Simulation summary

bare tetragonal SrTiO3(001), SrO-ended, ordered monolayer of the alcohol C10H5F17O (R-OH → RO* + H*, R = 1H,1H,2H,2H-perfluorodecyl, H* on a surface anion), 3.3 × 10¹⁴ molecules/cm², 1 per cell by BEEF-vdW on rev-vdW-DF2 geometries (remark: this kind of calculation missed its lab check; such changes were mostly too negative) => ΔΦ (vacuum level shift, no band bending) 2.43 eV
clean silver (111) surface, ordered monolayer of the phosphonic acid C4H11O3P (R-PO(OH)2 → RPO3* + H2, R = butyl), 3.97 × 10¹⁴ molecules/cm², 2 per cell by rev-vdW-DF2 (remark: this kind of calculation missed its lab check; such changes were mostly too negative) => work function difference (coated minus uncoated) 0.52 eV
4H-polytype SiC(0001) with every topmost Si atom bearing one OH, ordered monolayer of the silanetriol C11H24O3Si (O-H* + R-Si(OH)3 → O-Si(OH)2R* + H2O, R = undec-10-enyl), 3.49 × 10¹⁴ molecules/cm², 2 per cell by r²SCAN+rVV10 on rev-vdW-DF2 geometries (remark: this kind of calculation missed its lab check; on the hexagonally stacked one of this polytype's two terraces; such changes were mostly too negative; the silanes aren't cross-linked; the uncoated slab has two close forms, which differ in work function) => ΔΦ (vacuum level shift, no band bending) 1.07 eV
adsorbate-free TiN(100), ordered monolayer of the phosphonic acid C11H23O3P (R-PO(OH)2 → RPO3H* + ½ H2, R = undec-10-enyl), 3.74 × 10¹⁴ molecules/cm², 1 per cell by rev-vdW-DF2 (remark: this kind of calculation missed its lab check; such changes were mostly too negative) => work function difference (coated minus uncoated) 0.67 eV
bare GaN(10-10), ordered monolayer of the thiol C6H6S (R-SH → RS* + H*, R = phenyl, H* on a surface anion), 3.04 molecules per nm², 1 per cell by BEEF-vdW on rev-vdW-DF2 geometries (remark: this kind of calculation missed its lab check; such changes were mostly too negative) => ΔΦ (vacuum level shift, no band bending) -0.15 eV
bare Ta(110), ordered monolayer of the amine C10H6F17N (R-NH2 → RNH2*, R = 1H,1H,2H,2H-perfluorodecyl), 3.26 molecules per nm², 1 per cell by r²SCAN+rVV10 on rev-vdW-DF2 geometries (remark: this kind of calculation missed its lab check; such changes were mostly too negative) => work function difference (coated minus uncoated) -1.41 eV
bare SnO2(110) in the rutile structure, ordered monolayer of the carboxylic acid C12H25NO2 (R-COOH → RCOO* + H*, R = 11-aminoundecyl, H* on a surface anion), 2.33 × 10¹⁴ molecules/cm², 1 per cell by BEEF-vdW on rev-vdW-DF2 geometries (remark: this kind of calculation missed its lab check; sensitive to the slab's thickness; such changes were mostly too negative) => ΔΦ (vacuum level shift, no band bending) -2.40 eV
clean rhodium (111) surface, ordered monolayer of the alkyne C8H6 (R-C≡CH → RCC* + ½ H2, R = phenyl), 3.22 × 10¹⁴ molecules/cm², 1 per cell by BEEF-vdW on rev-vdW-DF2 geometries (remark: this kind of calculation missed its lab check; such changes were mostly too negative) => work function difference (coated minus uncoated) -1.21 eV
bare Pt(111), ordered monolayer of the phosphonic acid C12H27O3P (R-PO(OH)2 → RPO3* + H2, R = dodecyl), 4.28 molecules per nm², 2 per cell by r²SCAN+rVV10 on rev-vdW-DF2 geometries (remark: this kind of calculation missed its lab check; such changes were mostly too negative) => work function difference (coated minus uncoated) -1.45 eV
adsorbate-free RuAl(110), ordered monolayer of the phosphonic acid C8H19O3P (R-PO(OH)2 → RPO3* + H2, R = octyl), 3.99 × 10¹⁴ molecules/cm², 1 per cell by r²SCAN+rVV10 on rev-vdW-DF2 geometries (remark: this kind of calculation missed its lab check; r2SCAN+rVV10's magnetism here may be an artefact; such changes were mostly too negative) => work function difference (coated minus uncoated) -1.32 eV
clean gold (111) surface, ordered monolayer of the alcohol C18H38O (R-OH → RO* + ½ H2, R = octadecyl), 5.49 × 10¹⁴ molecules/cm², 2 per cell by rev-vdW-DF2 (remark: this kind of calculation missed its lab check; such changes were mostly too negative; without the herringbone reconstruction) => work function difference (coated minus uncoated) -0.76 eV
bare RuO2(110), ordered monolayer of the sulfonic acid C8H18O3S (R-SO3H → RSO3* + H*, R = octyl, H* on a surface anion), 3.4 molecules per nm², 2 per cell by BEEF-vdW on rev-vdW-DF2 geometries (remark: this kind of calculation missed its lab check; r2SCAN+rVV10's magnetism here may be an artefact; such changes were mostly too negative; without spin, though the layer may be magnetic) => work function difference (coated minus uncoated) 0.00 eV
bare (001)-oriented monoclinic ZrO2 surface, ordered monolayer of the sulfonic acid C10H5F17O3S (R-SO3H → RSO3* + H*, R = 1H,1H,2H,2H-perfluorodecyl, H* on a surface anion), 1.86 × 10¹⁴ molecules/cm², 1 per cell by optB88-vdW on rev-vdW-DF2 geometries (remark: this kind of calculation missed its lab check; such changes were mostly too negative; the surface may rebuild to a lower form; includes a rearrangement of the surface) => ΔΦ (vacuum level shift, no band bending) -0.34 eV
clean nickel (111) surface, ordered monolayer of the phosphonic acid C6H7O3P (R-PO(OH)2 → RPO3H* + ½ H2, R = phenyl), 3.85 × 10¹⁴ molecules/cm², 2 per cell by BEEF-vdW on rev-vdW-DF2 geometries (remark: this kind of calculation missed its lab check; such changes were mostly too negative) => work function difference (coated minus uncoated) -1.69 eV
bare anatase TiO2(101), ordered monolayer of the phosphonic acid C11H23O3P (R-PO(OH)2 → RPO3H* + H*, R = undec-10-enyl, H* on a surface anion), 3.45 molecules per nm², 2 per cell by r²SCAN+rVV10 on rev-vdW-DF2 geometries (remark: this kind of calculation missed its lab check; such changes were mostly too negative) => ΔΦ (vacuum level shift, no band bending) -0.87 eV
clean iridium (111) surface, ordered monolayer of the carboxylic acid C11H5F17O2 (R-COOH → RCOO* + ½ H2, R = 1H,1H,2H,2H-perfluorodecyl), 2.62 × 10¹⁴ molecules/cm², 1 per cell by optB88-vdW on rev-vdW-DF2 geometries (remark: this kind of calculation missed its lab check; such changes were mostly too negative; noisy by about 0.05 eV) => work function difference (coated minus uncoated) -0.98 eV
bare wurtzite ZnO(10-10), ordered monolayer of the carboxylic acid C13H10O2 (R-COOH → RCOO* + H*, R = biphenyl-4-yl, H* on a surface anion), 2.39 × 10¹⁴ molecules/cm², 2 per cell by r²SCAN+rVV10 on rev-vdW-DF2 geometries (remark: this kind of calculation missed its lab check; such changes were mostly too negative) => ΔΦ (vacuum level shift, no band bending) -0.85 eV
bare GeO2(110) in the rutile structure, ordered monolayer of the amine C12H27N (R-NH2 → RNH2*, R = dodecyl), 2.8 × 10¹⁴ molecules/cm², 1 per cell by optB88-vdW on rev-vdW-DF2 geometries (remark: this kind of calculation missed its lab check; sensitive to the slab's thickness; such changes were mostly too negative) => ΔΦ (vacuum level shift, no band bending) -2.76 eV
bare WC(0001), ending in W, ordered monolayer of the carboxylic acid C7H6O2 (R-COOH → RCOO* + ½ H2, R = phenyl), 3.42 × 10¹⁴ molecules/cm², 1 per cell by rev-vdW-DF2 (remark: this kind of calculation missed its lab check; such changes were mostly too negative) => work function difference (coated minus uncoated) -1.65 eV
clean cobalt (0001) surface, ordered monolayer of the alkyne C20H38 (R-C≡CH → RCC* + ½ H2, R = octadecyl), 3.81 × 10¹⁴ molecules/cm², 1 per cell by optB88-vdW on rev-vdW-DF2 geometries (remark: this kind of calculation missed its lab check; such changes were mostly too negative; noisy by about 0.05 eV) => work function difference (coated minus uncoated) -1.20 eV
bare CoSi2(111), ending in a Si-Co-Si trilayer, ordered monolayer of the thiol C10H5F17S (R-SH → RS* + ½ H2, R = 1H,1H,2H,2H-perfluorodecyl), 2.73 × 10¹⁴ molecules/cm², 1 per cell by r²SCAN+rVV10 on rev-vdW-DF2 geometries (remark: this kind of calculation missed its lab check; such changes were mostly too negative) => work function difference (coated minus uncoated) -0.28 eV
(111) face of Si with one Si–H bond per top-layer atom, ordered monolayer of the alkene C9H10 (Si-H* + R-CH=CH2 → Si-CH2CH2R*, R = benzyl), 3.13 × 10¹⁴ molecules/cm², 2 per cell by r²SCAN+rVV10 on rev-vdW-DF2 geometries (remark: this kind of calculation missed its lab check; such changes were mostly too negative) => ΔΦ (vacuum level shift, no band bending) -0.43 eV
bare Re(0001), ordered monolayer of the phosphonic acid C8H19O3P (R-PO(OH)2 → RPO3H* + ½ H2, R = octyl), 3.81 molecules per nm², 1 per cell by BEEF-vdW on rev-vdW-DF2 geometries (remark: this kind of calculation missed its lab check; such changes were mostly too negative) => work function difference (coated minus uncoated) -2.30 eV
bare Cu(110), ordered monolayer of the phosphonic acid C12H27O3P (R-PO(OH)2 → RPO3H* + ½ H2, R = dodecyl), 4.46 molecules per nm², 2 per cell by rev-vdW-DF2 (remark: this kind of calculation missed its lab check; such changes were mostly too negative; a thicker slab binds a little more weakly) => work function difference (coated minus uncoated) -0.49 eV